DFT results

Crystal, Space group, System, Functional, Remark, Result
CoMn3Ni4, P4/mmm, [110] axis strained uniaxially by +1.6%, BLYP, not the ground state, magnetic moment per atom 0.98 Bohr magnetons per atom
Rb2AuI, Cmcm, -, PBEsol, -, isotropic shear modulus μ (Hill approximation) 6.26 GPa; VRH-averaged elastic modulus E 15.84 GPa; Poisson's ratio (Hill) 0.264; polycrystalline P-wave velocity 1.995 km s⁻¹; v_t (polycrystal) 1.129 km s⁻¹